* wurtzite-structure Al0.75Sc0.25N with 4.17% of its cation sites occupied by Lu, stress-free, one quasi-random Al34Sc12Lu2N48 cell, single domain: DFT (LDA) (remark: the same calculation in r2SCAN+rVV10 missed its lab check) piezoelectric charge coefficient (d33) 21.2 pm/V, piezoelectric charge coefficient (d31) -7.9 pm/V, piezoelectric charge coefficient (d15) -3.0 pm/V, thin-film piezoelectric coefficient d33,f along c, substrate-clamped 11.45 pm/V
* orthorhombic Pca2_1 HfO2 with Al and Ti on 6.25% and 3.12% of the cation sites and compensating V_O on 1.56% of the O sites, stress-free, one quasi-random Hf29Al2TiO63 cell, single domain, axis 1 the long one and 3 along the polarization as counted from fluorite: r2SCAN+rVV10 (remark: not checked against measurements; uncertain, as one strain is very soft) piezoelectric charge coefficient (d33) -1.9 pm/V, piezoelectric charge coefficient (d31) -5.4 pm/V, piezoelectric charge coefficient (d32) -2.3 pm/V, piezoelectric charge coefficient (d15) -5.9 pm/V, piezoelectric charge coefficient (d24) 12.1 pm/V
* wurtzite ZnO doped with Na on 4.17% of cation sites and charge-compensated by vacancies on 2.08% of the O sites, stress-free, one quasi-random Zn46Na2O47 cell, single domain: DFT (r2SCAN) (remark: the same calculation in r2SCAN+rVV10 missed its lab check) piezoelectric charge coefficient (d33) 13.3 pm/V, piezoelectric charge coefficient (d31) -6.4 pm/V, piezoelectric charge coefficient (d15) -13.6 pm/V, thin-film piezoelectric coefficient d33,f along c, substrate-clamped 6.47 pm/V
* (Be, Ti)-codoped w-AlN with Be on 12.5% and Ti on 12.5% of cation sites, stress-free, one quasi-random Al36Be6Ti6N48 cell, single domain: DFT (r2SCAN) (remark: the same calculation in r2SCAN+rVV10 missed its lab check) piezoelectric charge coefficient (d33) 10.1 pm/V, piezoelectric charge coefficient (d31) -3.5 pm/V, piezoelectric charge coefficient (d15) -1.4 pm/V, thin-film piezoelectric coefficient d33,f along c, substrate-clamped 7.17 pm/V